First-principles data

Within r2SCAN, rutile platinum dioxide in P42/mnm is found to have a shortest Pt–O distance of 1.98 Å. Nb2PdS6 in C2/m was studied in r²SCAN+rVV10, where its shortest Pd–S distance equals 2.33 Å and its shortest Nb–S distance equals 2.48 Å. Ag2GaBSe4 in I-4 was studied in r2SCAN, where its shortest B–Se distance equals 2.08 Å, its shortest Ga–Se distance equals 2.43 Å and its shortest Ag–Se distance equals 2.62 Å. ordered ScSe0.2S0.8 in R-3m was studied in r2SCAN, where its shortest Sc–S distance equals 2.57 Å and its shortest Sc–Se distance equals 2.75 Å. Within r2SCAN, MgSO4·H2O in C2/c is found to have a shortest H–O distance of 0.99 Å, a shortest S–O distance of 1.47 Å and a shortest Mg–O distance of 2.02 Å. Within r2SCAN, Na5PuO6 in C2/m is found to have a shortest Pu–O distance of 1.98 Å and a shortest Na–O distance of 2.32 Å. K2ZnSb(SH)S3 in P-1 was studied in r2SCAN, where its shortest H–S distance equals 1.35 Å, its shortest Zn–S distance equals 2.33 Å, its shortest Sb–S distance equals 2.43 Å and its shortest K–S distance equals 3.23 Å. Within r²SCAN+U, cubic perovskite potassium manganese fluoride in Pm-3m is found to have a shortest Mn–F distance of 2.10 Å and a shortest K–F distance of 2.97 Å. Within r²SCAN+rVV10, Cu2CdGeTe2Se2 in Fmm2 is found to have a shortest Cu–Se distance of 2.42 Å, a shortest Ge–Se distance of 2.43 Å, a shortest Cu–Te distance of 2.54 Å and a shortest Cd–Se distance of 2.69 Å. Cu2MgSiSeS3 in Cm was studied in r2SCAN, where its shortest Si–S distance equals 2.15 Å, its shortest Si–Se distance equals 2.28 Å, its shortest Cu–S distance equals 2.29 Å and its shortest Mg–S distance equals 2.46 Å. Within r2SCAN, Ag3InF7 in Cm is found to have a shortest In–F distance of 2.10 Å and a shortest Ag–F distance of 2.23 Å. Sr2Fe2OSe2F2 in I4/mmm was studied in r2SCAN, where its shortest Fe–O distance equals 2.03 Å, its shortest Sr–F distance equals 2.48 Å and its shortest Fe–Se distance equals 2.71 Å. Y2SeS2 in Immm was studied in r²SCAN+rVV10, where its shortest Y–S distance equals 2.72 Å and its shortest Y–Se distance equals 2.86 Å. Within r²SCAN+rVV10, CsAgCl2 in Cmcm is found to have a shortest Ag–Cl distance of 2.52 Å and a shortest Cs–Cl distance of 3.45 Å. Hf2ZrNiPd3As4 in Pm was studied in r2SCAN, where its shortest Ni–As distance equals 2.40 Å, its shortest Pd–As distance equals 2.45 Å, its shortest Zr–As distance equals 2.64 Å and its shortest Hf–As distance equals 2.70 Å. Cs2LaCuBr6 in P-3m1 was studied in r²SCAN+rVV10, where its shortest Cu–Br distance equals 2.73 Å, its shortest La–Br distance equals 2.90 Å and its shortest Cs–Br distance equals 3.80 Å. Within r²SCAN+rVV10, AgCuHgGeSe4 in I-4 is found to have a shortest Cu–Se distance of 2.38 Å, a shortest Ge–Se distance of 2.39 Å, a shortest Ag–Se distance of 2.61 Å and a shortest Hg–Se distance of 2.70 Å. BaSbF7 in P-1 was studied in r2SCAN, where its shortest Sb–F distance equals 1.89 Å and its shortest Ba–F distance equals 2.54 Å. Within r2SCAN, VPd2 in Immm is found to have a closest Pd–Pd contact distance of 2.71 Å and a shortest V–Pd distance of 2.71 Å. Y2O2Se (yttrium oxyselenide) in P-3m1 was studied in r2SCAN, where its shortest Y–O distance equals 2.27 Å and its shortest Y–Se distance equals 2.97 Å. Within r2SCAN, Sr3P3N7 in P2/c is found to have a shortest P–N distance of 1.59 Å and a shortest Sr–N distance of 2.50 Å. Within r2SCAN, Sr2HfIrO6 in C2/m is found to have a shortest Ir–O distance of 1.99 Å, a shortest Hf–O distance of 2.05 Å and a shortest Sr–O distance of 2.56 Å. Within r2SCAN, TlV5S8 in Cm is found to have a shortest V–S distance of 2.29 Å and a shortest Tl–S distance of 3.23 Å. YBi(BO3)2 in R-3 was studied in r2SCAN, where its shortest B–O distance equals 1.38 Å, its shortest Y–O distance equals 2.27 Å and its shortest Bi–O distance equals 2.39 Å.